r2SCAN run on Cl solute at the (11-23)[1-100] symmetrical tilt grain boundary in hcp Ru, substituting for Ru 1.7 Å from the boundary plane, one solute atom per 0.83 nm² (remark: this method missed its lab check) finished: segregation energy from a substitutional site in bulk Ru (negative if bound) = -1.42 eV